Formula & Symmetry & Method & Bare conduction-electron plasma energy E$_{p}$ [eV] & Minimum principal-axis bare plasma energy ħω_p,min [eV] & Position of the lowest plasmon resonance [eV] & Energy width of the transparent range above the plasmon [eV] & Total solar absorptance of an opaque surface [%] & Luminous transmittance of a 10 nm thick film [%] \\
\hline
Y8AsP4S3 & R-3m & r2SCAN & 4.56 & 4.45 & 1.55 & 0.35 & 56 & 66 \\